CsCl-type PdAl, wavelength: 633, thickness: 10 | PBEsol | reflectance difference between polarizations at 633 nm 0 points
Li2PtSb (F-43m), wavelength: 633, thickness: 10 | PBEsol | reflectance difference between polarizations at 633 nm 0 points | ⟨σ_abs⟩/V over the 400–700 nm band for a small sphere in H₂O 21.3 μm² per μm³ | ⟨σ_abs⟩/V over the 700–1350 nm band for a small sphere in H₂O 13.4 μm² per μm³ | mean interband contribution to Im ε between 800 and 2500 nm 8.1
LiMg4Au5Ge5 (I-4), wavelength: 633, thickness: 10 | PBEsol | reflectance difference between polarizations at 633 nm 0 points
KMo3S3 (P63/m), wavelength: 633, thickness: 10 | r²SCAN+rVV10 | reflectance difference between polarizations at 633 nm 8 points
Ag2Cu2Ga6O9 (P21/m), wavelength: 633, thickness: 10 | r2SCAN | reflectance difference between polarizations at 633 nm 22 points | ⟨σ_abs⟩/V over the 400–700 nm band for a small sphere in H₂O 28.7 μm² per μm³ | ⟨σ_abs⟩/V over the 700–1350 nm band for a small sphere in H₂O 27.8 μm² per μm³ | mean interband contribution to Im ε between 800 and 2500 nm 8.2
CaPd2Si2 (I4/mmm) | r2SCAN | reflectance difference between polarizations at 633 nm 12 points | mean interband contribution to Im ε between 800 and 2500 nm 31.1 | ⟨σ_abs⟩/V over the 700–1350 nm band for a small sphere in H₂O 5.4 μm² per μm³ | ⟨σ_abs⟩/V over the 400–700 nm band for a small sphere in H₂O 32.4 μm² per μm³
KNb2O5 (I-4m2), wavelength: 633, thickness: 10 | PBEsol | reflectance difference between polarizations at 633 nm 13 points | ⟨σ_abs⟩/V over the 400–700 nm band for a small sphere in H₂O 4.9 μm² per μm³ | ⟨σ_abs⟩/V over the 700–1350 nm band for a small sphere in H₂O 24.5 μm² per μm³ | mean interband contribution to Im ε between 800 and 2500 nm 6.7
YbNiH3 (Pm-3m), wavelength: 633, thickness: 10 | r2SCAN | reflectance difference between polarizations at 633 nm 0 points